HSE06 run on MgPb4S3Se2 (space group I4mm, tetragonal) finished: calculated lowest direct band-gap energy E_dir = 1.255 eV
DD-r2SCANH run on C4H12I4N2 (space group P-1), at 1.5 GPa finished: calculated lowest direct band-gap energy E_dir = 3.503 eV
HSE12s run on MgAg2ZrSe4 (magnesium silver zirconium selenide) (space group I-4, tetragonal) finished: calculated lowest direct band-gap energy E_dir = 3.053 eV, orientationally averaged effective hole mass (harmonic average) = 1.130 m₀, shear modulus (VRH average) = 10.91 GPa, VRH Young's modulus = 30.32 GPa, elastic stiffness c11 = 55.46 GPa, elastic stiffness c12 = 39.63 GPa
HSE06 run on CuOScSe (space group R-3m, rhombohedral) finished: calculated lowest direct band-gap energy E_dir = 1.976 eV